crystal	system	functional	remark	In 3d core-level binding energy shift relative to the In average in the defect-free film [eV]
InGaZnO4 in the amorphous phase	In atom (neighbours O at 2.05, 2.09, 2.24 and 2.34 Å; H at 1.75 Å; nearest metal In at 3.17 Å; 1.75 Å from the defect) at an O vacancy holding two H (charge 0; as two H on metals; the missing O was bonded to 2 In and 1 Zn; nearest metals In at 2.0 Å, In at 2.4 Å, Zn at 3.2 Å, Ga at 3.3 Å and Ga at 3.6 Å)	HSE06 ΔSCF on r²SCAN geometries	not checked against measurements; a learned potential made the glass	0.22